Calculated properties

- LaSiNbO6 in P-31c: r2SCAN electron band mass 1.44 mₑ
- Zn4Cd6SeSTe8 in P1, under biaxial strain of -1% in the (001) plane: PBEsol electron band mass 0.07 mₑ
- cubic perovskite SrSnO3, under biaxial strain of -1.5% in the (111) plane: BLYP+D3(BJ) electron band mass 0.16 mₑ
- AsCl5 in C2/m, P = 0.5 GPa: r2SCAN+D3(BJ) electron band mass 0.50 mₑ
- K3TeF in Pm-3m: SCAN electron band mass 0.29 mₑ
- SOCl2 in P21/c, at 2 GPa: r2SCAN+D3(BJ) (remark: doubtful) electron band mass 2.24 mₑ
- Li3N in P6/mmm, under biaxial strain of +2.4% in the (0001) plane: LDA (remark: doubtful) electron band mass 0.32 mₑ
- Pb3Cd2S5 in I4/mmm, (100) plane strained biaxially by +1.5%, remaining dimensions unchanged: PBEsol electron band mass 0.25 mₑ
- Ba2Zn2AsSbF2 in P4mm: MGGAC electron band mass 0.21 mₑ
- InGa7Se5S3 in P3m1, at 3 GPa: rev-vdW-DF2 electron band mass 0.13 mₑ
- RbAlP in C2/m, +1.6% [010] uniaxial strain, lateral dimensions fixed: HSE06 electron band mass 0.45 mₑ
- Li10SiP2Se12 in P42mc, +1% uniaxial strain along [100]: HSE06 electron band mass 0.46 mₑ
- Ca2NbIrO6 in Fm-3m: PBEsol (remark: doubtful) electron band mass 0.85 mₑ
- RbAgC2 in P4_2/mmc: r2SCAN electron band mass 0.41 mₑ
- C6H2Cl2O4 in P2_1/c, P = 1.5 GPa: PBEsol+D3(BJ) electron band mass 2.17 mₑ
- GaAl5P5As in P3m1, -2.4% biaxial strain in the (0001) plane: HSE06 electron band mass 0.31 mₑ